With PBEsol, we obtain for Zn solute at the (20-21)[1-210] symmetrical tilt grain boundary in hcp Ru (one solute atom per 0.72 nm²) (remark: the same calculation in r2SCAN missed its lab check) a solute segregation energy to the lowest-energy site from a substitutional site in bulk Ru (negative if bound) of -0.74 eV.